DFT-PBEsol run on kesterite ZnCu2GeTe4, hafnium substitutional on copper (site 2 of 2), 1/8 substitution finished: substitution energy E_sub = 0.41 eV
r²SCAN+SOC run on SnGe4 (space group I41/a), In substituting for Sn, 1 in 6 finished: substitution energy E_sub = 0.26 eV